an O vacancy in amorphous In-Ga-Zn oxide (In:Ga:Zn = 2:1:3) was studied in DD-PBE0 (remark: a learned potential made the glass; not checked against measurements; in r2SCAN it would probably ionise first at most sites; a larger cell would probably lower r2SCAN's barrier at most sites), where its standard deviation over sites of the lowest single-hop barrier (charge 0, the vacancy moves) equals 0.59 eV.
Within HISS, V_OH defect (one H inside an O vacancy) in a-In-Ga-Sn-O with In:Ga:Sn = 1:1:1 (remark: a learned potential made the glass; not checked against measurements; in r2SCAN it would probably ionise first at some sites) is found to have a standard deviation over sites of the lowest single-hop barrier (charge +1, from H on metal to a hydroxyl) of 0.59 eV.